First-principles data

Q: What does HISS give for hafnium on the silicon site near the interface of o-Hf0.5Zr0.5O2(100) on a-SiO2 (1.0 Å deep in the a-SiO2 layer measured from interface 2, bonded to 5 O) (remark: one site in one model; involves a charge at which the stack's own anions bond to each other; the same calculation in HSE06 missed its lab check)?
A: The ε(+2/0) above the valence band of orthorhombic-phase Hf0.5Zr0.5O2 is 2.25 eV.